According to rMS-RPBEl, Be2Sn2PAs3 [C2] (+1.5% biaxial strain in the (001) plane) has an energy relative to the unstrained cell of 4.075 meV/atom and a mean in-plane stress, positive in tension of 1.962 GPa. At the r²SCAN level, monoclinic Cd₃In₃P₃SeS₂ [Cm, no. 8] shows a volume of 26.1 Å³/atom. At the r²SCAN level, Li3BiS4 [I-42m] shows a density of 3.311 g/cm³, a mean distance to the nearest neighbour of 2.429 Å, a lattice constant a of 5.694 Å, a lattice constant c of 11.08 Å and a mean distance from Li to its 4 nearest neighbours of 2.437 Å. According to PET-OMAD-S (machine-learned potential), Heusler TiCu₂Al has a lowest optical phonon at the zone centre (negative if imaginary) of 132.2 cm⁻¹. According to TM, FeRh2Sb [I4/mmm] has a density of states within about 0.2 eV of the Fermi level of 0.504 states/eV per atom, a mean Fermi velocity of 4.318 10⁵ m/s, a spin polarisation near the Fermi level of -31.05 % and a largest spin moment on one atom of 2.881 μB. At the HSE03 level, tetragonal Ni₈Sn [I4/mmm, no. 139] (+3% biaxial strain in the (001) plane) (remark: doubtful: the cell isn't fully relaxed) shows a theoretical band gap of 0.00 eV. According to PET-OMAD-S (machine-learned potential), Mg4SeTe3 [I-42m] has a volume of 31.4 Å³/atom. At the r2SCAN+rVV10 level, rhombohedral Ca₂RhPt₃ [R3̄m, no. 166] (+6.75% shear strain between [1-100] and [0001]) shows a density of states within about 0.2 eV of the Fermi level of 0.399 states/eV per atom.